Calculated properties

Ta2NbWAl12 (space group Pmmm), neutral W-on-Ta antisite, 32-atom cell, from the pure elements / PBE (remark: doubtful: it includes the strain energy of another functional's geometry) / ΔEf: 0.88 eV